Computed values

| formula | space group | system | method | remark | E$_{f}$ [eV/atom] |
|---|---|---|---|---|---|
| ScInSeTe2 | R-3m | - | mBEEF | doubtful: it includes the strain energy of another functional's geometry | -0.9 |
| Sc$_{3}$Pt$_{2}$Ag | P4/mmm | - | mBEEF | - | -1.0 |
| Sc2S2Te | Immm | - | TM | - | -1.8 |
| Sr$_{2}$LaSnO | P4/mmm | - | SevenNet-0 (machine-learned potential) | - | -1.6 |
| Mn$_{2}$Hg$_{3}$Se$_{2}$Te$_{3}$ | C2/m | - | DFT-LDA | doubtful: it includes the strain energy of another functional's geometry | 0.0 |
| InRbCs2F6 | Fm-3m | - | PET-MAD-S 1.6 (machine-learned potential) | - | -3.0 |
| Hf$_{4}$Se$_{5}$S$_{3}$ | Pm | Pm order with 54% unlike pairs | rVV10 | - | -1.4 |
| Zr$_{3}$Ti$_{3}$Sn$_{2}$ | P$\bar{6}$m2 | - | DFT-LDA | doubtful: it includes the strain energy of another functional's geometry | -0.3 |
| C$_{4}$S$_{6}$ | P2$_{1}$/c | - | rVV10 | - | 0.2 |
| NaICl$_{2}$ | P6$_{3}$/mmc | - | r2SCAN meta-GGA | - | -1.2 |
| Mo$_{4}$SeTe$_{7}$ | Pm | - | r2SCAN meta-GGA | doubtful: it includes the strain energy of another functional's geometry | -0.4 |
| Cd$_{4}$GeSiO$_{8}$ | P2/m | - | HSE06 hybrid DFT | - | -1.5 |